DFT results

LAK on r²SCAN geometries gives a Ga atom (bonded to 4 O; 3.09 Å from the defect) at interstitial H (charge -1; as H on metal; nearest metals Ga at 1.7 Å, Zn at 1.8 Å, Ga at 2.8 Å, Ga at 3.0 Å and Ga at 3.1 Å) in amorphous In-Ga-Zn-O (In:Ga:Zn = 1:4:1) (remark: such values missed their lab check; a learned potential made the glass; usually not the lowest form at this charge) a C_Q(⁷¹Ga) of 13.9 MHz.
HSE06-D3(BJ)//r²SCAN+rVV10 predicts that the reaction SiH2Cl* → SiH2* + Cl* (decomposition of an adsorbed fragment; the group's Cl moves to a surface Si atom that is three or more bonds from its site, and its Si atom bonds to a surface Si atom that is two bonds from its site) at the two atoms of one dimer (Si-SiH2Cl and Si-Cl) on otherwise clean Si(001)-2×1 under +3.0% in-plane strain (2.51 nm² cell) (remark: r2SCAN+rVV10 missed its lab check on barriers; a bare dimer is flat rather than buckled in some state; on this stretched face a flat dimer may be lower; the path was followed in a higher electronic state; the reference surface relaxed to a lower form) has an activation energy barrier (E_a) of 0.83 eV.
DFT-HSE06 predicts that substitutional zinc (Zn_Hf) near the interface in an amorphous HfO2-on-In3GaZn2O8 stack, both layers amorphous (2.5 Å into the amorphous HfO2 from interface 2, at a site bonded to 7 O, Fermi level at the VBM of amorphous In3GaZn2O8, against hcp Zn and hcp Hf) (remark: one site in one model; a hybrid's energy for a metal is a doubtful reference; not checked against measurements) has a defect formation energy E_f for q = -1 of 11.47 eV and a defect formation energy E_f for q = -2 of 12.50 eV.
PBEsol on r²SCAN geometries gives Co replacing W in tetragonal W2N (ditungsten nitride) (space group I4_1/amd) (remark: not checked against measurements; the host's order may not be its lowest) a dissolution energy of Co with elemental bulk Co and W as reference states of 0.10 eV.
r²SCAN-D4/SMD//B3LYP-D4 gives Si-Br scission by OH⁻ (aq., Si(SiH3)3-Br cluster for post-halogen-etch Si) (1 further explicit water, etchant at 1 mol/L, direct path with no adduct) (remark: this method missed its lab check; the change with temperature is unreliable; rough, as its top isn't a saddle; with so few waters the barrier may be far off) a base-10 logarithm of the per-bond Eyring rate in s⁻¹ at 80 °C and an etchant concentration of 1 mol L⁻¹ of 7.4.
LC-ωPBE-D3(BJ)/SMD//B3LYP-D4 gives the aqueous oxidation of the Si-As bond of SiH2(OH)-AsH2 (a cluster model of arsenic-doped silicon) by H2O2 with HCl (3 further explicit waters, etchant at 1 mol/L, its parts already together, multistep oxidation) (remark: this method missed its lab check; no saddle was found, so a constrained structure stands in for it) a Gibbs free energy of the first transition state (Si-O bond formation) relative to the separated reactants at 25 °C of 46.2 kJ mol⁻¹.
DFT-r2SCAN gives an O atom (bonded to 1 In, 1 Ga and 2 Zn; 3.80 Å from the defect) at interstitial H (charge +1; as a hydroxyl; nearest metals Zn at 2.3 Å, Ga at 2.5 Å, Ga at 2.6 Å, In at 2.6 Å and In at 2.9 Å) in amorphous In-Ga-Zn-O (In:Ga:Zn = 2:1:3) (remark: such values missed their lab check; a learned potential made the glass) a ¹⁷O quadrupole coupling constant (C_Q) of 2.42 MHz and an asymmetry parameter of the nuclear quadrupole interaction of 0.70.
RPBE//r²SCAN+rVV10 gives the reaction O-AlMeCl* + O3 → O-AlCl(OOOMe)* (oxidant's insertion; following O-H* + AlMe2Cl → O-AlMeCl* + CH4; the grafted Al is bonded to one O and two OH of the surface) on hydroxylated α-Al2O3(0001), with 15.3 bridging OH per nm² (1.37 nm² cell) (remark: not checked against measurements) a reaction energy from separated reactants to product of -2.55 eV and a reaction energy at the most stable site found, from separated reactants to product of -2.79 eV.
rev-vdW-DF2 gives the reaction SiH3CH3* → SiH2CH3* + H* on Ru/Si-terminated CsCl-type RuSi(110) precovered with 3.1 PF3 per nm² (0.97 nm² cell) a breaking Si-H bond distance at the TS of 3.28 angstrom, an imaginary frequency of the transition state (magnitude, rigid slab) of 447 cm⁻¹, a net charge on the adsorbate at the saddle point (Bader partitioning) of -0.11 e and a zero-point vibrational energy correction to the forward reaction barrier of -0.07 eV.
r²SCAN + Landauer transport predicts that P-for-Si substitution at the (101) twin boundary of MnP-structure NiSi (1.98 solute atoms per nm²) (remark: this method missed its lab check on pure metals' clean boundaries; a lower structure may exist; may not be converged) has an increase in resistance-area product over the clean boundary of -0.070 fΩ m², a resistance-area product of 1.60 fΩ m², a R̄ of 50.1 % and an area-normalized Landauer conductance of 0.3121 ×10¹⁵ S/m².
RPBE//rev-vdW-DF2 predicts that the elementary step H2O2* ⟶ OOH* + H* on an Ir(111) surface precovered with hexafluoroacetylacetonate at 1.9 nm⁻² (1.61 nm² cell, hfac: hexafluoroacetylacetonate) (remark: the barrier may be far too high, as the path may not begin at the reactant's lowest pose; only an estimate, as no saddle converged; a reactant or product has no intact minimum; the clean surface's cell may differ in width; further bonds break past the saddle) has a transition-state energy relative to that on the clean surface, both referenced to the gas phase of 0.26 eV.
r²SCAN+rVV10 predicts that the band of the C-H stretch of CH3 bonded to N (the lower in wavenumber of 2 such; one mode per cell) at the reacting site after the step SiMe3(NMe2) → SiMe3* + NMe2* on (2×1)-O on W(110), 0.5 ML, threefold hollow adsorption (1.1 nm² cell) (remark: such values missed their lab check in r2SCAN+rVV10; the product may have lower forms) has a ν̃_harm of 2785 cm⁻¹, an anharmonic frequency (Morse estimate) of 2616 cm⁻¹ and a harmonic wavenumber after deuteration (H → D) of 2026 cm⁻¹.